Calculated properties

r2SCAN gives BaIrRhZn [R3m] an imaginary part of the interband dielectric function at 3 eV of 11 and an imaginary part of the interband dielectric function at 5 eV of 4.9.
r2SCAN predicts that As3SSc8Te4 [R-3m] has an imaginary part of the interband dielectric function at 3 eV of 7.6 and an imaginary part of the interband dielectric function at 5 eV of 8.8.
r2SCAN predicts that Ni5Cu5Zn2 [C2/m] has an imaginary part of the interband dielectric function at 0.5 eV of 75, an imaginary part of the interband dielectric function at 0.75 eV of 52, an imaginary part of the interband dielectric function at 1 eV of 40, an imaginary part of the interband dielectric function at 1.25 eV of 32, an imaginary part of the interband dielectric function at 1.5 eV of 25 and an imaginary part of the interband dielectric function at 2 eV of 18.
r2SCAN predicts that N2SSc4Si [P-6m2] has an imaginary part of the interband dielectric function at 3 eV of 7.5 and an imaginary part of the interband dielectric function at 5 eV of 7.2.
r2SCAN predicts that AgLa4Ni3 [Pmm2] has an imaginary part of the interband dielectric function at 3 eV of 13 and an imaginary part of the interband dielectric function at 5 eV of 5.1.
r2SCAN predicts that Ga2Pd3 [R-3m] has an imaginary part of the interband dielectric function at 0.5 eV of 25, an imaginary part of the interband dielectric function at 0.75 eV of 29, an imaginary part of the interband dielectric function at 1 eV of 26, an imaginary part of the interband dielectric function at 1.25 eV of 29, an imaginary part of the interband dielectric function at 1.5 eV of 22 and an imaginary part of the interband dielectric function at 2 eV of 12.
r2SCAN gives Ag2Sn3Sr3 [Cmcm] an imaginary part of the interband dielectric function at 3 eV of 10 and an imaginary part of the interband dielectric function at 5 eV of 5.4.
r2SCAN gives Mg5Zn4 [P6_3/mcm] an imaginary part of the interband dielectric function at 3 eV of 5.1 and an imaginary part of the interband dielectric function at 5 eV of 1.1.
r2SCAN predicts that Ti2Rh5Pt [Pbam] has an imaginary part of the interband dielectric function at 0.5 eV of 30, an imaginary part of the interband dielectric function at 0.75 eV of 30, an imaginary part of the interband dielectric function at 1 eV of 45, an imaginary part of the interband dielectric function at 1.25 eV of 40, an imaginary part of the interband dielectric function at 1.5 eV of 41 and an imaginary part of the interband dielectric function at 2 eV of 44.
r2SCAN gives Mg3Rh2Au [P4/mmm] an imaginary part of the interband dielectric function at 3 eV of 8.8 and an imaginary part of the interband dielectric function at 5 eV of 4.3.
r2SCAN gives GaInPdZn [Cm] an imaginary part of the interband dielectric function at 3 eV of 14 and an imaginary part of the interband dielectric function at 5 eV of 5.9.
r2SCAN gives Au3CuSr4 [Pmm2] an imaginary part of the interband dielectric function at 0.5 eV of 20, an imaginary part of the interband dielectric function at 0.75 eV of 34, an imaginary part of the interband dielectric function at 1 eV of 30, an imaginary part of the interband dielectric function at 1.25 eV of 16, an imaginary part of the interband dielectric function at 1.5 eV of 13 and an imaginary part of the interband dielectric function at 2 eV of 8.5.
r2SCAN gives Al4Zr5 [P6_3/mcm] an imaginary part of the interband dielectric function at 0.5 eV of 73, an imaginary part of the interband dielectric function at 0.75 eV of 41, an imaginary part of the interband dielectric function at 1 eV of 29, an imaginary part of the interband dielectric function at 1.25 eV of 28, an imaginary part of the interband dielectric function at 1.5 eV of 24 and an imaginary part of the interband dielectric function at 2 eV of 19.
r2SCAN gives In3RhSn2Sr3 [P-62m] an imaginary part of the interband dielectric function at 0.5 eV of 18, an imaginary part of the interband dielectric function at 0.75 eV of 17, an imaginary part of the interband dielectric function at 1 eV of 25, an imaginary part of the interband dielectric function at 1.25 eV of 34, an imaginary part of the interband dielectric function at 1.5 eV of 23 and an imaginary part of the interband dielectric function at 2 eV of 19.
r2SCAN gives Co2MnV [Fm-3m] an imaginary part of the interband dielectric function at 3 eV of 24 and an imaginary part of the interband dielectric function at 5 eV of 7.5.
r2SCAN gives Ca2PdSi [P21/m] an imaginary part of the interband dielectric function at 3 eV of 8.7 and an imaginary part of the interband dielectric function at 5 eV of 5.2.